First-principles data

When a polar o-phase (Pca21) ZrO₂ (010) film with 6 layers of metal ions and vacuum on both sides (polar axis c, with 1 H2O taken up on each face per 27 Å² cell) is calculated with r²SCAN+rVV10 (remark: not checked against measurements), the average metal–OH bond length of surface μ_2-OH is 2.12 angstrom and the average Bader charge on surface OH groups coordinated to 2 metal atoms is -0.67 e.